{"compound": "antiparallel bilayer of Bi2Se3 on InSe in AbbA CbAcB stacking", "system": "anion positions in capital letters, lowest plane first, strained to remove the lattice mismatch", "method": "optB86b-vdW", "remark": "not checked against measurements; sensitive to the choice of valence shells", "energy relative to AbbA BaCbA stacking [meV per unit cell]": -17.12, "vertical separation between the closest atomic planes of neighboring layers [Å]": 2.795}